1. Ga3 Sc5 [C2/m, no. 12], Ge incorporated on the Ga sublattice (site 2 of 2), substituted fraction x = 1/12: DFT (PBEsol) substitution energy -0.9 eV